First-principles data

| compound | symmetry | functional | DOS near EF (about ±0.2 eV) [states/eV per atom] |
|---|---|---|---|
| AlIn₂Zr₃ | P4/mmm, #123 | HSEsol | 0.506 |